First-principles data

| compound | case | functional | remark | ⟨d(H–Cu)⟩ (defect H, 4 neighbors, 72-site cell, 1 k-point) [angstrom] |
|---|---|---|---|---|
| cuprite copper(I) oxide | (V_O–Hᵢ) defect complex, charge +1, D2d but nearly Td symmetry | HSE06 at r2SCAN's lattice | the H fills the vacancy | 1.646 |